Simulation summary

GW (G0W0@r2SCAN) gives BrCl$_{3}$W (space group C2/m) a calculated ε(lowest unoccupied) − ε(highest occupied) of 1.388 eV.

vdW-DF-cx gives a neutral missing Te atom (VTe) in a sheet of AsSiTe$_{2}$Ti$_{2}$ (pure-element reservoirs, 24-atom supercell) (remark: doubtful: it includes the strain energy of another functional's geometry) a formation enthalpy of 2.58 eV.

PBEsol gives the (100) surface of Ce2Pd2Cd (space group P4/mbm) (7.7 Å film) an electronic density of states near the Fermi level (within about 0.2 eV) of 3.110 states/eV per atom, a spin polarization near the Fermi level of 63.34 % and a maximum site-projected spin moment of 0.969 μB.

vdW-DF2 gives a neutral missing Se atom (VSe) (site 2 of 6) in Al$_{2}$Ga$_{2}$Se$_{3}$Te (space group P3m1) (pure-element reservoirs, 48-atom supercell) (remark: doubtful: it includes the strain energy of another functional's geometry) a formation enthalpy of 2.13 eV.